When tetragonal B1 C1 Co2 In2 Ni4 (I4/mmm) is calculated with r²SCAN+rVV10, the calculated Eg is 0.00 eV.